## monoclinic Hf3 N5 Zr2 (space group C2/m)
LAK results
remark: doubtful: it includes the strain energy of another functional's geometry
formation energy: -1.82 eV/atom

## Cd3In2O6 (space group R3m)
GGA-PBEsol results
formation energy: -1.27 eV/atom

## tetragonal Ni1 Pt1 Si2 Zr1 (space group I-4m2)
MACE-MPA-0 (machine-learned potential) results
formation energy: -0.87 eV/atom

## NaBaZrNbO6 (space group F-43m)
DFT-LDA results
formation energy: -3.24 eV/atom

## tetragonal O2 Se1 Sr3 (space group I4/mmm)
MACE-MPA-0 (machine-learned potential) results
formation energy: -2.34 eV/atom

## tetragonal Nb2 Se5 (space group I4/mmm)
vdW-DF-cx results
formation energy: -0.17 eV/atom

## triclinic Hg4 S2 Se1 Te1 (space group P1), P1 site ordering, fraction of unlike pairs = 50%
GGA-PBEsol results
formation energy: -0.15 eV/atom

## rhombohedral As2 Au1 Mn2 Ni1 (space group R3m)
GGA-PBE results
formation energy: -0.07 eV/atom